DFT results

Compound, Space group, Method, Remark, top zone-centre optical mode [cm⁻¹]
monoclinic Al4GeO8, C2/m, MACE-MPA-0 (machine-learned potential), without LO-TO splitting, 835